transition-state theory on RPBE with r²SCAN+rVV10's prefactor predicts that a single Mo adatom on one pseudomorphic layer of W grown on Ru(0001) (remark: not checked against measurements; the added element's arrangement is assumed) has a site-to-site jump frequency per path along the easiest direction at 25 °C of 1.5e+08 s⁻¹, a site-to-site jump frequency per path along the easiest direction at 100 °C of 1.1e+09 s⁻¹, a site-to-site jump frequency per path along the easiest direction at 250 °C of 1.1e+10 s⁻¹ and a site-to-site jump frequency per path along the easiest direction at 400 °C of 3.9e+10 s⁻¹.

transition-state theory on RPBE with PBEsol's prefactor gives a single Mo adatom on Mo(110) with 25% of the surface-layer atoms replaced by Cr (remark: not checked against measurements; the added element's arrangement is assumed) a site-to-site jump frequency per path along the easiest direction at 25 °C of 0.00012 s⁻¹, a site-to-site jump frequency per path along the easiest direction at 100 °C of 0.22 s⁻¹, a site-to-site jump frequency per path along the easiest direction at 250 °C of 1100 s⁻¹ and a site-to-site jump frequency per path along the easiest direction at 400 °C of 130000 s⁻¹.

transition-state theory on PBEsol with r²SCAN+rVV10's prefactor gives a single Cu adatom on Cu(111) with Pd in a quarter of its top layer (remark: not checked against measurements; the added element's arrangement is assumed; only a scale, as the barrier is under 3 kT) a site-to-site jump frequency per path along the easiest direction at 400 °C of 1.2e+11 s⁻¹.

transition-state theory on RPBE with r²SCAN+rVV10's prefactor gives a single Mo adatom on W(110) with Au in a quarter of its top layer (remark: not checked against measurements; the added element's arrangement is assumed) a site-to-site jump frequency per path along the easiest direction at 25 °C of 2.9e-17 s⁻¹, a site-to-site jump frequency per path along the easiest direction at 100 °C of 2.3e-11 s⁻¹, a site-to-site jump frequency per path along the easiest direction at 250 °C of 0.00012 s⁻¹ and a site-to-site jump frequency per path along the easiest direction at 400 °C of 0.60 s⁻¹.

transition-state theory on r²SCAN+rVV10 with RPBE's prefactor predicts that a single boron atom on the (0001) face of cobalt (remark: this method missed its lab check on barriers; only a scale, as the barrier is under 3 kT) has a site-to-site jump frequency per path along the easiest direction at 400 °C of 5.6e+11 s⁻¹.

transition-state theory on RPBE with rev-vdW-DF2's prefactor gives a single copper adatom on bare TiN(111) ending in Ti (remark: the same calculation in r2SCAN+rVV10 missed its lab check on barriers; the program warned about an electronic state; the slab's magnetism may be an artefact) a site-to-site jump frequency per path along the easiest direction at 25 °C of 3.8e+10 s⁻¹ and a site-to-site jump frequency per path along the easiest direction at 100 °C of 8.2e+10 s⁻¹.

transition-state theory on r²SCAN+rVV10 predicts that an isolated Cu adatom on Ta(110) whose top layer contains Ag at a fraction of 1/4 (remark: not checked against measurements; the added element's arrangement is assumed) has a site-to-site jump frequency per path along the easiest direction at 25 °C of 190 s⁻¹, a site-to-site jump frequency per path along the easiest direction at 100 °C of 20000 s⁻¹, a site-to-site jump frequency per path along the easiest direction at 250 °C of 3.8e+06 s⁻¹ and a site-to-site jump frequency per path along the easiest direction at 400 °C of 7e+07 s⁻¹.

transition-state theory on r²SCAN+rVV10 with PBEsol's prefactor predicts that a single Rh adatom on Rh(111) with Zr in a quarter of its top layer (remark: not checked against measurements; the program warned about an electronic state; the slab's magnetism may be an artefact; the added element's arrangement is assumed) has a site-to-site jump frequency per path along the easiest direction at 25 °C of 330000 s⁻¹, a site-to-site jump frequency per path along the easiest direction at 100 °C of 7.6e+06 s⁻¹, a site-to-site jump frequency per path along the easiest direction at 250 °C of 2.7e+08 s⁻¹ and a site-to-site jump frequency per path along the easiest direction at 400 °C of 2e+09 s⁻¹.

transition-state theory on r²SCAN+rVV10 with rev-vdW-DF2's prefactor predicts that Ru/β-Mo2N(001) (single adatom, clean surface) (remark: this method missed its lab check on barriers; the slab's magnetism may be an artefact) has a site-to-site jump frequency per path along the easiest direction at 25 °C of 0.0076 s⁻¹, a site-to-site jump frequency per path along the easiest direction at 100 °C of 5.8 s⁻¹, a site-to-site jump frequency per path along the easiest direction at 250 °C of 11000 s⁻¹ and a site-to-site jump frequency per path along the easiest direction at 400 °C of 740000 s⁻¹.

transition-state theory on r²SCAN+rVV10 predicts that a single Si adatom on monolayer 1T-HfS2 (remark: this method missed its lab check on barriers; may depend on the cell and k-mesh) has a site-to-site jump frequency per path along the easiest direction at 25 °C of 14000 s⁻¹, a site-to-site jump frequency per path along the easiest direction at 100 °C of 750000 s⁻¹, a site-to-site jump frequency per path along the easiest direction at 250 °C of 7.2e+07 s⁻¹ and a site-to-site jump frequency per path along the easiest direction at 400 °C of 9.1e+08 s⁻¹.

transition-state theory on rev-vdW-DF2 with r²SCAN+rVV10's prefactor predicts that a single Ru adatom on bare TiC(100) (remark: the same calculation in r2SCAN+rVV10 missed its lab check on barriers) has a site-to-site jump frequency per path along the easiest direction at 25 °C of 83000 s⁻¹, a site-to-site jump frequency per path along the easiest direction at 100 °C of 3.1e+06 s⁻¹, a site-to-site jump frequency per path along the easiest direction at 250 °C of 2e+08 s⁻¹ and a site-to-site jump frequency per path along the easiest direction at 400 °C of 2e+09 s⁻¹.

transition-state theory on PBEsol with r²SCAN+rVV10's prefactor predicts that a single Ir adatom atop a coherently strained Cu monolayer on Ir(111) (remark: not checked against measurements; the added element's arrangement is assumed) has a site-to-site jump frequency per path along the easiest direction at 25 °C of 4e+09 s⁻¹, a site-to-site jump frequency per path along the easiest direction at 100 °C of 1.4e+10 s⁻¹ and a site-to-site jump frequency per path along the easiest direction at 250 °C of 6.2e+10 s⁻¹.

transition-state theory on RPBE with r²SCAN+rVV10's prefactor gives a single Nb adatom on Nb(110) (remark: the same calculation in r2SCAN+rVV10 missed its lab check on barriers; functionals disagree on its spin) a site-to-site jump frequency per path along the easiest direction at 25 °C of 5.4e+07 s⁻¹, a site-to-site jump frequency per path along the easiest direction at 100 °C of 4.4e+08 s⁻¹, a site-to-site jump frequency per path along the easiest direction at 250 °C of 4.7e+09 s⁻¹ and a site-to-site jump frequency per path along the easiest direction at 400 °C of 1.8e+10 s⁻¹.

transition-state theory on rev-vdW-DF2 with r²SCAN+rVV10's prefactor predicts that a single V adatom on 1L-MoS2 (remark: the same calculation in r2SCAN+rVV10 missed its lab check on barriers) has a site-to-site jump frequency per path along the easiest direction at 25 °C of 8.5 s⁻¹, a site-to-site jump frequency per path along the easiest direction at 100 °C of 2200 s⁻¹, a site-to-site jump frequency per path along the easiest direction at 250 °C of 1.2e+06 s⁻¹ and a site-to-site jump frequency per path along the easiest direction at 400 °C of 4e+07 s⁻¹.

transition-state theory on HSE06//r²SCAN+rVV10 with r²SCAN+rVV10's prefactor predicts that a single Al adatom on Si(100)-(2×1), with one Cl on each dimer atom (remark: the same calculation in r2SCAN+rVV10 missed its lab check on barriers; a lower site between the capping atoms may have been missed; may depend on the cell and k-mesh) has a site-to-site jump frequency per path along the easiest direction at 25 °C of 2.6e+07 s⁻¹, a site-to-site jump frequency per path along the easiest direction at 100 °C of 2.2e+08 s⁻¹, a site-to-site jump frequency per path along the easiest direction at 250 °C of 2.6e+09 s⁻¹ and a site-to-site jump frequency per path along the easiest direction at 400 °C of 9.9e+09 s⁻¹.

transition-state theory on PBEsol with r²SCAN+rVV10's prefactor predicts that a single Pt adatom on bare AlN(10-10) (remark: the same calculation in r2SCAN+rVV10 missed its lab check on barriers) has a site-to-site jump frequency per path along the easiest direction at 25 °C of 32 s⁻¹, a site-to-site jump frequency per path along the easiest direction at 100 °C of 5000 s⁻¹, a site-to-site jump frequency per path along the easiest direction at 250 °C of 1.6e+06 s⁻¹ and a site-to-site jump frequency per path along the easiest direction at 400 °C of 3.8e+07 s⁻¹.